DFT (PBEsol) gives the (11-20) surface of Fe4PtNi3 (R3m) (5.1 Å film) a calculated band gap of 0.00 eV.
HSE06 hybrid DFT gives Zr2RuGe2 (P4/mbm) a calculated band gap of 0.00 eV.
r2SCAN+SOC predicts that tetragonal SrAu2Al2 (100) (I4/mmm) (film thickness 6.5 Å) has a calculated band gap of 0.00 eV.
HSE06 hybrid DFT gives the (010) surface of Al5NAs4 (Cm) (3.8 Å film) a calculated band gap of 2.79 eV.
DFT-LDA gives trigonal TiCo2P2 (11-20) (P-3m1) (film thickness 3.6 Å) a calculated band gap of 0.00 eV.
vdW-DF2 predicts that monoclinic NbPt2Se3Te3 (Cm) has a calculated band gap of 0.00 eV.
r2SCAN+rVV10 predicts that a sheet of CaSb2O4 (C2/m) (2 layers) has a calculated band gap of 3.11 eV.
BLYP predicts that the (110) surface of PbClBr (Pnma) (5.9 Å film) has a calculated band gap of 3.39 eV.